At the r²SCAN on HSE06 geometries level, a scandium substitutional on zirconium ($\mathrm{Sc_{Zr}}$) in monoclinic zirconium dioxide [P2$_{1}$/c, monoclinic] (charge 0, spin 1/2, about C1 symmetry, nucleus: Zr with 7 O at 2.05 to 2.26 Å, 2.26 Å from the atom with the most spin) (remark: a lower, rearranged state exists; the isotropic part is numerically unsure by about 3 MHz; the isotropic part lacks core polarization; in a test radical the isotropic part was over 25% off the all-electron value) shows a ⁹¹Zr isotropic hyperfine coupling constant of 8.14 MHz.